{"compound": "Li₂MgGeSe₄", "space_group": "I4̄, no. 82", "method": "r²SCAN", "net moment [μB/atom]": 0.0}
{"compound": "LiTaH₄", "space_group": "R3̄m, no. 166", "system": "element: H", "method": "PET-MAD, harmonic, on a structure that the potential relaxed and DFT didn't", "root-mean-square displacement of H along one axis at 298 K by a learned potential [Å]": 0.137}
{"compound": "Na₂AgAs", "space_group": "Cmcm, no. 63", "method": "an independent-particle absorption spectrum (r2SCAN, shifted to HSE06's gap)", "electronic permittivity by independent particles": 9.65, "long-wave birefringence by independent particles": 0.772, "long-wave refractive index by independent particles": 3.11, "spread of the onset of absorption between polarisations [eV]": 0.64, "computed height of the onset of absorption above the band gap [eV]": 0.30}
{"compound": "TlTaO₃", "space_group": "Pm3̄m, no. 221", "method": "r2SCAN+rVV10", "energy of formation [eV/atom]": -2.4}